Compound & Symmetry & Case & Theory & Result \\
\hline
MgHg$_2$Cd$_2$Te$_5$ (0 0 1) surface & I$\bar{4}$m2 & - & r2SCAN+rVV10 & surface formation energy 0.23 J/m^2 \\
TiFeAs & Pnma & - & r2SCAN meta-GGA & incompressibility 147 GPa \\
CdAl$_4$As$_4$S & R3m & temperature: 300, mass of: Cd, mass: 200.6 & Boltzmann equation in the hybrid HSE06, with Cd's mass set to 200.6 & κ$_C$/(κ$_P$ + κ$_C$) at T = 300 K (phonon BTE, HSE06, mass substitution on one element) 0.00 %; 4ph share of the total scattering rate of heat-carrying phonons at 300 K (HSE06 phonon BTE, mass substitution on one element) 13.0 %; phonon mean free path at 50% cumulative lattice thermal conductivity at 300 K (BTE, HSE06, one element's mass changed) 73.8 nm; a-axis lattice thermal conductivity at 300 K (BTE, HSE06, atomic mass of one element modified) 23.19 W/(m K); b-axis lattice thermal conductivity κ$_{lat}$ at 300 K with mass substitution on one element (HSE06, phonon BTE) 23.19 W/(m K); HSE06 phonon thermal conductivity in the c direction at 300 K from the Boltzmann transport equation with the mass of one atomic species changed 5.27 W/(m K) \\
RhCu$_2$Ga$_7$ (1 0 2) surface & P4/mnc & - & r2SCAN meta-GGA & work function Φ 4.33 eV \\